{"formula": "Ir3Au2Te9", "sg": "Cmcm, #63", "xc": "DFT-r2SCAN", "net magnetization [μ_B/atom]": 0.00}
{"formula": "Pd4Bi", "sg": "R-3m", "xc": "DFT-r2SCAN", "net magnetization [μ_B/atom]": 0.00}
{"formula": "In3Co", "sg": "P4_2/mnm, #136", "xc": "r²SCAN+rVV10", "net magnetization [μ_B/atom]": 0.00}
{"formula": "CoVO4", "sg": "Pnma", "xc": "r²SCAN+U", "net magnetization [μ_B/atom]": 0.00}
{"formula": "Co(IO3)2", "sg": "P3", "xc": "r²SCAN+U", "remark": "the magnetic order is undecided", "net magnetization [μ_B/atom]": 0.00}
{"formula": "ordered CsGa0.5Al0.5Te2", "sg": "I-42m, #121", "xc": "r²SCAN+rVV10", "net magnetization [μ_B/atom]": 0.00}
{"formula": "Be49C17N10", "sg": "F-43m, #216", "xc": "DFT-r2SCAN", "net magnetization [μ_B/atom]": 0.00}
{"formula": "rock-salt BaTe", "sg": "Fm-3m, #225", "xc": "PBE0", "net magnetization [μ_B/atom]": 0.00}